compound; space group; theory; result
VO(HPO4)·2H2O; P21/c; r²SCAN+U+rVV10; "average partial charge on vanadium by Bader partitioning 2.23 e; average partial charge on hydrogen by Bader partitioning 0.65 e; average partial charge on phosphorus by Bader partitioning 3.89 e; average partial charge on oxygen by Bader partitioning -1.34 e"
ordered TiI0.5Cl2.5; #38; r²SCAN+U+rVV10 shifted to the HSE06 gap; "theoretical blueshift of the absorption onset from the bandgap 0.14 eV; direct absorption edge (α = 10 μm⁻¹) 3.33 eV; α at 589 nm (direct transitions only) 0.00 per μm; maximum theoretical PV efficiency for a 0.5-micrometer-thick absorber (direct absorption only) 8.7 %"